Calculated properties

Calculations on SiC [P3m1] with SevenNet-0 (machine-learned potential) yield a bulk modulus of 206 GPa. As measured, SiC (phase not stated) has a bulk modulus of 224 GPa.
With HSE06 hybrid DFT, we obtain for HfSiO4 [P-6m2] a theoretical min. direct gap of 6.321 eV.
With DFT (PBE), we obtain for B4PN3 [P-43m] a conduction-band effective mass of 0.35 m₀.
With EAM (force field), we obtain for Pd3AuCu4 [Pmm2] (-1% uniaxial strain along [001]) a strain-induced change in total energy of 0.473 meV/atom and a σ_uniaxial (tensile > 0) of -1.110 GPa.
With SevenNet-l3i5 (machine-learned potential), we obtain for RbTaO3 [Amm2] an E_f of -2.57 eV atom⁻¹.
With PBE+D3(BJ), we obtain for Se [P3_121] (-1% biaxial strain in the (0001) plane) a unit-cell parameter a of 4.019 Å, a c-axis length of 5.165 Å, a crystallographic density D_x of 5.446 g/cm^3, an average nearest-neighbor distance of 2.450 Å, a shortest Se–neighbor distance in the first coordination shell of 2.450 Å and a longest Se bond length in the first coordination shell of 2.450 Å. Experiment gives unstrained Se (grey, hexagonal (A8), P3121) a = 4.364, c = 4.959 Å (293 K). Experiment gives unstrained Se (hexagonal-rhombohedral, gray, P3121) a density of 4.8 g/cm³.
With HSEsol, we obtain for CsKPtF6 [F-43m] a theoretical min. direct gap of 4.959 eV.
Calculations on Sc12MnCoTe4 [P-62m] (at 2 GPa) with DFT (PBEsol) yield a relative volume change of -2.389 %.
With DFT-LDA, we obtain for V3Ga [Cmmm] an electronic density of states near the Fermi level (within about 0.2 eV) of 1.200 states/eV per atom and a mean Fermi speed of 2.779 10⁵ m/s.
Calculations on FeS [Fm-3m] with HSEsol (remark: not the ground state) yield a net spin moment of 2.00 μ_B/atom.
With r2SCAN meta-GGA, we obtain for an atomically thin sheet of CdI2 (-1% biaxial strain in its plane) a conduction-band effective mass of 0.47 m₀.
Calculations on Pb2SnTiO6 [Amm2] with DFT (PBE) yield an atomic volume of 13.8 Å³/atom.
With DFT-LDA, we obtain for Ni3Sn2Sb2 [Cm] an electronic density of states near the Fermi level (within about 0.2 eV) of 0.401 states/eV per atom.
Calculations on Sn3C2Ge [P3m1] with PET-OMat-S (machine-learned potential) (remark: without LO-TO splitting) yield a top zone-centre optical mode of 531 cm-1.
With PET-OMat-S (machine-learned potential), we obtain for ordered PtSi0.25Ge0.75 [Pm] (remark: without LO-TO splitting) a top zone-centre optical mode of 358 cm-1.
With DFT (PBEsol), we obtain for ScNbC2 [R-3m] (+0.5% biaxial strain in the (0001) plane) a unit-cell parameter a of 3.191 Å, a c-axis length of 15.73 Å, a crystallographic density D_x of 5.812 g/cm^3, an average nearest-neighbor distance of 2.241 Å, a shortest C–neighbor distance in the first coordination shell of 2.220 Å and a longest C bond length in the first coordination shell of 2.304 Å.